Simulation summary

We ran ωB97M-V//ωB97X-D3(BJ) on the gas-phase reaction MnOF₂⁻ → MnOF + F⁻ (remark: not checked against measurements; the double hybrid and the other functionals disagree; spin-contaminated) and found that its reaction energy for dissociation at 0 K is 3.76 eV.